Calculated properties

According to r²SCAN+rVV10, Ru substituting for Co in CaCo2SiP (I4mm) (1 in 10) has a N(E) within ~0.4 eV of EF of 0.505 states/eV per atom.